DFT results

| Formula | Symmetry | Case | Method | Remark | Lowest optical phonon at the zone centre (negative if imaginary) [cm⁻¹] |
|---|---|---|---|---|---|
| trigonal AlGaInP3 | No. 156 | - | PBEsol | - | 58.49 |
| In4SbAs3 | P-43m | - | PBEsol | doubtful | 44.59 |
| Hg4SSe3 | Pm | - | SevenNet-0 (machine-learned potential) | - | 10.62 |
| tetragonal Ba2O6RuZr | No. 123 | - | SevenNet-l3i5 (machine-learned potential) | - | 80.24 |
| monoclinic Nb2S8TiW | No. 8 | - | MACE-MPA-0 (machine-learned potential) | - | -59.54 |
| monoclinic CoNi2Ru | No. 9 | - | SevenNet-l3i5 (machine-learned potential) | - | 101.1 |
| trigonal AlInP2 | No. 156 | +1% biaxial strain parallel to (0001) | PBE | - | 47.78 |
| rhombohedral AsGaInP | No. 160 | - | MACE-MPA-0 (machine-learned potential) | - | 58.38 |
| SeSnTe | - | sheet | optB88-vdW | - | 10.53 |
| rhombohedral GaInO3 | No. 161 | +1.6% biaxial strain parallel to (0001) | PET-MAD-S 1.6 (machine-learned potential) | - | 140.4 |
| tetragonal CCoO2Sr | No. 123 | - | CHGNet 0.3.0 (machine-learned potential) | - | -405.2 |
| Ba2TiNbO6 | P4/mmm | at 10 GPa | PBEsol | - | 109.5 |